Calculated properties

At the DFT (r2SCAN) level, the (010) surface of HfSb2 [Pnnm] (18.7 Å film) shows an E_vac − E_F of 4.94 eV.